PBE predicts that the Si–O–Si(NH) dimer capped with hydrogen on the left and OCH3 on the right has a strain and steric energy of 0.77 eV per dimer and an E_ion of 4.00 eV.
r2SCAN predicts that Ba4PdPt3 (P-3m1) has an enthalpy of formation of -0.82 eV/atom.